DFT results

Within SevenNet-0 (machine-learned potential), Cu2InAlO4 in C2/m (+4.5% shear strain between [001] and [010]) is found to have an E_strain of 4.771 meV/atom and a shearing stress of 2.779 GPa.